Crystal; Case; Method; Remark; Quadrupole coupling C_Q of ¹⁷O [MHz]
amorphous InGaZnO₄ cooled from the melt at 270 K/ps; "O atom (bonded to 1 In, 1 Ga and 1 Zn; to 2 In, 1 Ga and 1 Zn without the defect; 3.99 Å from the defect) at an O vacancy holding two H (charge +2; as one H on metal and a hydroxyl; the missing O was bonded to 2 Ga and 1 Zn; nearest metals Ga at 1.8 Å, Zn at 1.9 Å, Ga at 2.4 Å, In at 2.8 Å and Zn at 3.6 Å)"; LAK on r2SCAN geometries; "such values missed their lab check; a learned potential made the glass; includes a lasting rearrangement of the glass"; 3.77
amorphous InGaZnO_x (In/Ga/Zn molar ratio 4/2/3); "O atom (bonded to 3 In; 2.53 Å from the defect) at interstitial H (charge +1; as a hydroxyl; nearest metals In at 2.6 Å, In at 2.6 Å, In at 2.7 Å, Ga at 2.8 Å and In at 3.0 Å)"; HSE06 on r2SCAN geometries; "such values missed their lab check; a learned potential made the glass"; 5.99